Computed values

## MgHgTe2 (C2/m)
DFT (PBEsol) results
remark: without LO-TO splitting
maximum zone-center phonon frequency (no LO-TO splitting): 221 cm-1

## InAl3P2Sb2 (Cm), -2% biaxial strain in the (001) plane
hybrid DFT (HSE06) results
calculated energy gap: 1.34 eV

## MgNbIrZn (F-43m)
optB88-vdW results
V/N: 15.9 Å3/atom

## SnHf2SiO8 (Cmmm)
DFT (PBEsol) results
remark: without LO-TO splitting
maximum zone-center phonon frequency (no LO-TO splitting): 808 cm-1

## Hg4Zn3Se2Te5 (R3m)
Stillinger-Weber (force field) results
G_Hill: 17.61 GPa
polycrystalline Young's modulus (Hill): 47.19 GPa
elastic constant C11: 72.12 GPa
elastic constant C12: 36.85 GPa
elastic constant C13: 35.95 GPa
elastic constant C33: 81.63 GPa

## Mg3SSeTe (Imm2)
DFT (r2SCAN) results
mass per unit volume: 3.164 g/cm3
average nearest-neighbour interatomic distance: 2.567 Å
cell parameter a: 4.279 Å
unit cell dimension b: 4.282 Å
length of lattice vector c: 17.85 Å
⟨d⟩ from the Mg site to its 4 NNs: 2.611 Å

## GaAsSSe3 (P1)
DFT (PBEsol) results
ΔE_f: -0.20 eV atom⁻¹

## BaNa2Mg (Fm-3m)
hybrid DFT (HSE06) results
compression modulus: 12 GPa

## vacancy-ordered double perovskite Rb2SnCl6, -1% uniaxial strain along [001]
DFT (PBEsol) results
lowest Γ-point phonon frequency excluding acoustic modes (imaginary reported as negative): 15.96 cm-1
average electronic part of the relative permittivity: 2.970
static refractive index n(0) averaged over directions: 1.724
birefringence Δn (n_e − n_o): 0.000
experiment: unstrained Rb2SnCl6 (Fm-3m): refractive index 1.658 (at 589 nm)

## Cs4Cu3Ag (Pmm2), +2% biaxial strain in the (001) plane, other dimensions held
HISS results
calculated energy gap: 0.00 eV

## YHS2 (Pmn2_1)
optB88-vdW results
m_h* (harmonic average over directions): 0.717 m_0

## TiSiC2 (P-4m2)
DFT (r2SCAN) results
cell parameter a: 3.190 Å
length of lattice vector c: 4.619 Å
mass per unit volume: 3.531 g/cm3
average nearest-neighbour interatomic distance: 1.942 Å
minimum distance from Si to its nearest neighbors: 1.913 Å
d_max from Si to its first coordination shell: 1.913 Å

## BaGa2Te4 (P4/nbm)
DFT (PBEsol) results
ΔE_f: -0.77 eV atom⁻¹

## BaPtAs (P-6m2)
DFT (r2SCAN) results
mean density of states in a window of roughly ±0.4 eV centred on E_F: 0.635 states/eV per atom
maximum zone-centre vibrational frequency of the computational cell: 204.6 cm-1

## Cs2MoOF5 (I4mm), -3.6% biaxial strain in the (001) plane
DFT (r2SCAN) results
highest spin magnetic moment among all atomic sites: 0.534 μ_B
strain-induced change in total energy: 4.339 meV per atom
mean in-plane stress σ_∥ (positive = tensile): -0.941 GPa

## Sn2SiGe2 (Imm2)
DFT (r2SCAN) results
mass per unit volume: 5.088 g/cm3
average nearest-neighbour interatomic distance: 2.549 Å
cell parameter a: 4.211 Å
unit cell dimension b: 4.232 Å
length of lattice vector c: 30.09 Å
average distance from Si to its 4 nearest neighbors: 2.508 Å